Relaxed structures from a DFT study of the etch step (*N)SiF3 + HF(g) + NH3(g) → *NH + NH3(g) + SiF4(g) (HF breaking the last Si-N back bond, with NH3 as the proton's relay; once the site has reacted with 2 HF) on β-Si3N4(0001) with 6.0 F and 6.0 NH per nm²

They can include metastable forms, forms that only their symmetry keeps from distorting, and reference structures, such as a clean host or a free molecule. Many lattices were held, and may come from another functional. Learned potentials proposed many of the starting structures, and made any amorphous part.

A slab (12 F, 33 H, 61 N and 45 Si atoms), relaxed in r2SCAN+rVV10 with the first 60 atoms held:
151
Lattice="13.1581 0 0 -6.5791 11.3953 0 0 0 25" pbc="T T F"
H 10.91 0.98 6
H 6.86 1.36 6
H 1.97 1.46 6
H 4.33 4.77 6
H 0.28 5.16 6
H 8.55 5.26 6
H -2.25 8.57 6
H 6.86 8.96 6
H 1.97 9.06 6
H 4.55 1.87 6.36
H -0.66 2.73 6.36
H 9.27 3 6.36
H -2.03 5.66 6.36
H 5.92 6.52 6.36
H 2.69 6.8 6.36
H 4.55 9.46 6.36
H -0.66 10.32 6.36
H -3.89 10.6 6.36
N 8.77 0 7.2
Si 10.49 0.21 7.2
Si 7.73 1.38 7.2
Si 1.52 2.21 7.2
N -0.2 2.39 7.2
N 4.61 2.43 7.2
N 8.75 2.78 7.2
N 2.19 3.8 7.2
Si 3.91 4.01 7.2
Si 1.15 5.18 7.2
Si 8.1 6.01 7.2
N -1.97 6.22 7.2
N 6.38 6.19 7.2
N 2.17 6.58 7.2
N 8.768 7.6 7.2
Si -2.67 7.81 7.2
Si 7.73 8.98 7.2
Si 1.52 9.8 7.2
N -0.2 9.99 7.2
N 4.61 10.02 7.2
N -4.41 10.38 7.2
N 4.39 0 8.65
N 10.98 1.02 8.65
N 1.97 1.37 8.65
N 6.78 1.41 8.65
Si 5.06 1.59 8.65
Si -1.15 2.42 8.65
Si 9.25 3.59 8.65
N -2.19 3.8 8.65
N 4.41 4.82 8.65
N 0.2 5.2 8.65
N 8.55 5.17 8.65
Si -1.52 5.39 8.65
Si 5.43 6.22 8.65
Si 2.67 7.38 8.65
N 4.39 7.6 8.65
N -2.17 8.62 8.65
N 1.97 8.97 8.65
N 6.78 9 8.65
Si 5.06 9.19 8.65
Si -1.15 10.02 8.65
Si -3.91 11.18 8.65
N 8.773 0.008 10.098
Si 10.49 0.201 10.092
Si 7.743 1.393 10.09
Si 1.498 2.208 10.099
N -0.226 2.397 10.101
N 4.634 2.42 10.099
N 8.757 2.803 10.109
Si 3.917 3.997 10.107
Si 1.163 5.182 10.105
Si 8.086 6.004 10.097
N -1.937 6.215 10.114
N 6.359 6.175 10.103
N 2.172 6.593 10.099
N 8.773 7.589 10.108
Si -2.666 7.795 10.093
Si 7.741 8.978 10.094
Si 1.513 9.817 10.088
N -0.213 9.979 10.1
N 4.627 10.018 10.1
N -4.389 10.371 10.097
N 2.199 3.796 10.164
N 10.957 1.012 11.54
N 2.012 1.338 11.46
N 6.797 1.377 11.533
Si 5.079 1.562 11.545
Si 2.669 7.425 11.549
N -2.201 8.614 11.539
N 1.996 9.011 11.53
N 6.805 9.003 11.549
Si -1.171 2.407 11.568
Si 9.244 3.612 11.577
N 4.376 4.819 11.575
N 0.247 5.166 11.577
N 8.557 5.2 11.551
Si -1.483 5.384 11.583
Si 5.414 6.223 11.566
N 4.388 7.607 11.617
Si 5.081 9.193 11.568
Si -1.148 9.985 11.565
Si -3.892 11.177 11.558
N -2.191 3.808 11.671
N -2.174 11.369 11.662
H 2.141 1.942 12.266
N 4.557 2.438 12.909
N 8.693 2.746 12.948
N 6.428 6.232 12.938
N 2.132 6.595 12.935
N -0.14 9.941 12.942
Si 10.464 0.208 12.986
Si 7.73 1.352 12.977
N -0.192 2.416 12.961
Si 3.991 4.016 13.04
Si 1.183 5.208 13.023
Si 8.105 6.044 12.983
N -1.966 6.292 12.954
Si -2.687 7.821 12.982
Si 7.741 8.977 12.995
Si 1.545 9.814 12.985
N 4.595 10.069 12.953
N -4.443 10.37 12.973
N 8.768 0.002 13.131
N -4.379 7.615 13.142
H 0.303 1.554 13.159
N 2.312 3.977 13.558
H 5.951 6.659 13.733
H 2.732 6.808 13.736
H 4.568 1.9 13.767
H -0.7 2.679 13.796
H 9.152 3.012 13.812
H -1.966 5.76 13.816
H 4.521 9.476 13.78
H -0.609 10.174 13.809
H -3.844 10.51 13.78
F 6.762 1.343 14.249
F 10.922 1.029 14.277
F 4.684 4.678 14.327
F 0.185 5.204 14.283
F 8.585 5.22 14.269
F -2.227 8.671 14.258
F 2.008 9.018 14.28
F 6.813 8.971 14.287
F 4.37 7.506 14.671
Si 2.107 3.442 15.149
F 3.21 2.352 15.483
F 0.741 2.77 15.54
H 4.553 7.022 15.578
F 2.325 4.585 16.229
H 5.568 5.628 16.574
N 4.805 6.273 16.751
H 3.977 5.718 16.949
H 5.033 6.83 17.566

A slab (12 F, 33 H, 61 N and 45 Si atoms), relaxed in r2SCAN+rVV10 with the first 60 atoms held:
151
Lattice="13.1581 0 0 -6.5791 11.3953 0 0 0 25" pbc="T T F"
H 10.91 0.98 6
H 6.86 1.36 6
H 1.97 1.46 6
H 4.33 4.77 6
H 0.28 5.16 6
H 8.55 5.26 6
H -2.25 8.57 6
H 6.86 8.96 6
H 1.97 9.06 6
H 4.55 1.87 6.36
H -0.66 2.73 6.36
H 9.27 3 6.36
H -2.03 5.66 6.36
H 5.92 6.52 6.36
H 2.69 6.8 6.36
H 4.55 9.46 6.36
H -0.66 10.32 6.36
H -3.89 10.6 6.36
N 8.77 0 7.2
Si 10.49 0.21 7.2
Si 7.73 1.38 7.2
Si 1.52 2.21 7.2
N -0.2 2.39 7.2
N 4.61 2.43 7.2
N 8.75 2.78 7.2
N 2.19 3.8 7.2
Si 3.91 4.01 7.2
Si 1.15 5.18 7.2
Si 8.1 6.01 7.2
N -1.97 6.22 7.2
N 6.38 6.19 7.2
N 2.17 6.58 7.2
N 8.768 7.6 7.2
Si -2.67 7.81 7.2
Si 7.73 8.98 7.2
Si 1.52 9.8 7.2
N -0.2 9.99 7.2
N 4.61 10.02 7.2
N -4.41 10.38 7.2
N 4.39 0 8.65
N 10.98 1.02 8.65
N 1.97 1.37 8.65
N 6.78 1.41 8.65
Si 5.06 1.59 8.65
Si -1.15 2.42 8.65
Si 9.25 3.59 8.65
N -2.19 3.8 8.65
N 4.41 4.82 8.65
N 0.2 5.2 8.65
N 8.55 5.17 8.65
Si -1.52 5.39 8.65
Si 5.43 6.22 8.65
Si 2.67 7.38 8.65
N 4.39 7.6 8.65
N -2.17 8.62 8.65
N 1.97 8.97 8.65
N 6.78 9 8.65
Si 5.06 9.19 8.65
Si -1.15 10.02 8.65
Si -3.91 11.18 8.65
N 8.771 0.005 10.106
Si 10.488 0.201 10.091
Si 7.739 1.392 10.093
Si 1.5 2.209 10.096
N -0.227 2.397 10.106
N 4.634 2.422 10.105
N 8.759 2.799 10.11
Si 3.914 4 10.104
Si 1.161 5.181 10.107
Si 8.087 6.004 10.096
N -1.935 6.217 10.113
N 6.361 6.176 10.102
N 2.169 6.593 10.099
N 8.775 7.588 10.106
Si -2.665 7.796 10.093
Si 7.744 8.976 10.09
Si 1.511 9.813 10.089
N -0.215 9.982 10.102
N 4.625 10.02 10.095
N -4.387 10.369 10.095
N 2.197 3.796 10.152
N 10.96 1.012 11.544
N 2.01 1.338 11.453
N 6.795 1.375 11.539
N 8.561 5.198 11.548
N -2.207 8.622 11.536
N 1.99 9.001 11.534
N 6.802 8.991 11.539
Si 5.074 1.577 11.562
Si -1.17 2.413 11.572
Si 9.248 3.613 11.576
N 4.367 4.83 11.559
N 0.248 5.163 11.579
Si -1.48 5.391 11.584
Si 5.418 6.22 11.567
Si 2.673 7.413 11.553
N 4.389 7.605 11.616
Si 5.084 9.184 11.55
Si -1.158 9.994 11.565
Si -3.896 11.178 11.558
N -2.187 3.81 11.672
N -2.177 11.381 11.668
H 2.129 1.934 12.264
N 4.589 2.475 12.937
N 8.704 2.74 12.948
N 6.433 6.226 12.936
N -1.972 6.301 12.947
N 2.159 6.572 12.94
N -0.148 9.942 12.944
N 4.589 10.06 12.933
N -4.448 10.348 12.949
Si 10.459 0.198 12.975
Si 7.734 1.354 12.977
N -0.215 2.38 12.997
Si 3.982 4.051 13.039
Si 1.182 5.201 13.035
Si 8.108 6.037 12.985
Si -2.694 7.829 12.982
Si 7.736 8.966 12.988
Si 1.532 9.811 12.977
N -4.384 7.609 13.143
N 2.187 11.39 13.137
H 0.221 1.478 13.165
N 2.289 3.935 13.5
H 2.756 6.774 13.746
H 4.479 9.432 13.725
H 4.763 1.993 13.813
H -0.774 2.61 13.813
H 9.095 3.064 13.825
H -1.927 5.788 13.819
H 5.954 6.558 13.774
H -0.623 10.168 13.809
H -3.964 10.605 13.802
F 10.93 0.962 14.304
F 6.778 1.341 14.259
F 4.638 4.798 14.275
F 8.6 5.204 14.258
F 0.163 5.263 14.261
F -2.226 8.67 14.259
F 1.999 9.027 14.288
F 6.802 8.991 14.281
F 2.046 1.371 14.473
Si 2.027 2.919 14.828
F 4.386 7.51 14.792
H 4.35 8.295 15.444
F 0.718 3.15 15.665
F 3.229 3.041 15.847
H 4.908 10.222 16.023
H 3.304 9.894 16.128
N 4.231 9.507 16.274
H 4.339 9.314 17.264
